Simulation summary

O diffusion toward the bulk at the Ir(111) surface, 1.7 O atoms/nm², from its most stable site on the surface to that up to 2.15 Å deep; RPBE on rescaled rev-vdW-DF2 geometries; overall classical barrier height (ZPE excluded): 3.00 eV